Computed values

Compound	Case	Theory	Remark	Arrhenius activation energy of the gaseous product's desorption step, 250 °C [eV]	log10 of the desorption rate constant of the gaseous product in s⁻¹ at 250 °C
amorphous Al2O3 with 7.2 OH per nm²	reaction C4H10O3P* + H2 → BuPO3H2 + H* at a full inhibitor layer of butylphosphonic acid (bound by BuPO3H2 + OH* → PC4H10O3* + H2O; 5.4 per nm²), 1.11 nm² cell, gas at 10 Pa	transition-state theory on optB88-vdW//r2SCAN+rVV10	r2SCAN+rVV10 missed its lab check on layers' densities and losses; one patch of a glass that a learned potential made; other bonds change too; the reference surface relaxed to a lower form; the slab has a lower form	1.16	11.1
amorphous SiO2 with 4.1 OH per nm²	reaction [C5H13O2Si]* + Ru(chd)(CO)3 → [C5H13O2Si]Ru(chd)(CO)2* + CO (Ru(chd)(CO)3 = tricarbonyl(1,3-cyclohexadiene)ruthenium) at a full inhibitor layer of trimethoxy(propyl)silane (bound by Si(nPr)(OMe)3 + H* → SiC5H13O2* + CH4O; 2.8 per nm²), 1.45 nm² cell, gas at 10 Pa	transition-state theory on optB88-vdW//r2SCAN+rVV10	not checked against measurements; one patch of a glass that a learned potential made; the slab has a lower form; with estimated vibrations	0.14	10.7
a-MoO₃ surface (4.1 OH nm⁻²) representing the native oxide of molybdenum	reaction OH* + AcOH → OAc* + H2O (AcOH = acetic acid), in-plane cell area 1.46 nm², pressure of the gas 10 Pa	transition-state theory on optB88-vdW//r2SCAN+rVV10	not checked against measurements; one patch of a glass that a learned potential made	0.46	12.2
amorphous HfO₂ film surface with an areal OH density of 6.7/nm²	reaction O-H* + HfCl4 → O-HfCl3* + HCl at a full inhibitor layer of hexanethiol (bound by HexSH + OH* → C6H13S* + H2O; 4.2 per nm²), less one molecule per cell,, in-plane cell area 1.19 nm², pressure of the gas 10 Pa	transition-state theory on optB88-vdW//r2SCAN+rVV10	not checked against measurements; one patch of a glass that a learned potential made; the separated products may be too high; with estimated vibrations	0.26	11.8
NH₂/NH-terminated amorphous Si₃N₄ (4.3 NH₂/nm², 4.3 NH/nm²)	reaction N-H* + SiMe2(nOct)(NMe2) → N-SiMe2(nOct)* + HNMe2 (SiMe2(nOct)(NMe2) = (dimethylamino)dimethyl(octyl)silane), in-plane cell area 2.33 nm², pressure of the gas 10 Pa	transition-state theory on ωB97M-V//r2SCAN+rVV10	not checked against measurements; its edge-sharing tetrahedra may be unusually reactive; one patch of a glass that a learned potential made; the slab has a lower form	0.50	12.2